Simulation summary

compound, case, functional, remark, ¹⁷O quadrupolar coupling constant C_Q [MHz], EFG asymmetry parameter η
amorphous In-Ga-Zn oxide (In:Ga:Zn = 1:3:6), "O atom (bonded to 3 Zn; 1.65 Å from the defect) at interstitial H (charge +1; as a hydroxyl; nearest metals Zn at 2.4 Å, Ga at 2.5 Å, Zn at 2.6 Å, Zn at 2.8 Å and Zn at 2.9 Å)", r²SCAN, such values missed their lab check; a learned potential made the glass, 2.65, 0.49